Simulation summary

transition-state theory on optB88-vdW//r2SCAN+rVV10 (no better than guessing on published processes) run on bare C54-TiSi2(001) substrate against an amorphous SiO2 substrate with 4.1 × 10¹⁴ OH/cm², initial uptake of HfCl4 after the inhibitor aniline (100 Pa; a layer with a one-molecule gap in each cell wherever it stays), precursor partial pressure 10 Pa (remark: r2SCAN+rVV10 missed its lab check on sticking probabilities; first steps on ideal surfaces, not a film's selectivity; one patch of a glass that a learned potential made; the limits are for a further step that takes 1 s or no time; the slab has a lower form; this approach missed its lab check on selectivity; uptake on TiSi2(001) is rough) finished: lower limit of the base-10 logarithm of the rate of uptake on TiSi2(001) relative to that on SiO2 at 150 °C = -12.6, lower limit of the base-10 logarithm of the rate of uptake on TiSi2(001) relative to that on SiO2 at 250 °C = -13.6, lower limit of the base-10 logarithm of the rate of uptake on TiSi2(001) relative to that on SiO2 at 350 °C = -14.2, upper limit of log10 of the uptake rate on TiSi2(001) over that on SiO2 at 150 °C = -2.8, upper limit of log10 of the uptake rate on TiSi2(001) over that on SiO2 at 250 °C = -3.2, upper limit of log10 of the uptake rate on TiSi2(001) over that on SiO2 at 350 °C = -3.3